First-principles data

AgAlSeS (I2_12_12_1, #24) by r²SCAN → shear modulus 18 GPa, modulus of elasticity in tension 49 GPa
Y3Pd6Zn2 (Im-3m, #229) by r²SCAN → shear modulus 43 GPa, modulus of elasticity in tension 113 GPa